Computed values

PBEsol gives Ti₄MoIr₃ (I4/mmm) (remark: without LO-TO splitting) an ω_max(Γ) of 346 1/cm.